First-principles data

crystal; symmetry; case; theory; remark; result; measured
γ-MoC; P-6m2; -; r²SCAN; without LO-TO splitting; maximum zone-center phonon frequency (no LO-TO splitting) 605 cm^-1; -
NbFeMn2O6; No. 146; -; r²SCAN+U; -; V/N 11.2 Å³/atom; -
GaAuS2; No. 9; -; r²SCAN; -; "largest linear electro-optic coefficient 3.08 pm/V; (n³r)_max 55.7 pm/V; largest electro-optic n³r normalised to the permittivity along the field 6.22 pm/V"; -
Li3BS3; No. 62; -; r²SCAN; -; "E_hull 0.0 meV/atom; cohesion energy 4.01 eV per atom; density ρ 1.68 g/cm³"; -
double perovskite InBa2SbO6; -; -; r²SCAN; -; "phonon frequency ω of the mode with the highest Raman intensity 750 cm^-1; strongest Raman peak area as % of total spectral area 77; Raman scattering efficiency S of the strongest mode 160 ×10⁻⁹ per cm per sr; Raman efficiency summed over all modes 200 ×10⁻⁹ per cm per sr; average electronic permittivity εel 4.27"; -
double perovskite PtCoLa2O6; -; temperature: 300 K; r²SCAN+U; -; "cubic force at classical thermal amplitudes (% of harmonic) 17; percentage share of four-phonon interactions in the scattering of heat-conducting phonons 6; percentage of lattice thermal conductivity from wave-like tunnelling 8"; -
MgGa2Te2Se2; P1; -; r²SCAN and r²SCAN+rVV10; -; highest polar LO phonon frequency 303 cm^-1; -
Bi2Te3; No. 160; -; r²SCAN+rVV10; -; "E_hull 10 meV/atom; cohesion energy 2.78 eV per atom; density ρ 7.50 g/cm³; formation enthalpy with spin-orbit coupling -0.180 eV per atom"; Bi2Te3 (R-3m): cohesive energy 2.34 eV per atom (heats of formation), density 7.73 g/cm³ (298 K), formation enthalpy -77.4 kJ/mol, or -0.16 eV/atom (298 K)